Calculated properties

F-terminated amorphous HfO2 (6.7 F nm⁻²), surface Hf atom (bonded to 3 O and 3 F, and to O of the adsorbate; 2.7 Å below the adsorbate-free surface's top heavy atom) beside intact adsorbed CO2, adsorbed at a surface density of 0.84 × 10¹⁴ per cm² by PBEsol ΔSCF on r²SCAN+rVV10 geometries (remark: its lab check passed, but had no case like this; one small patch, and a learned potential made the glass; the surface is metastable, as it has a lower form; its calibration, in a metal, may not carry over; a bond of the surface opens; less sure for a transition metal in a compound) -> Hf 4f7/2 binding energy (referenced to the vacuum level of the adsorbate-free surface, calibrated to one measured line) 22.36 eV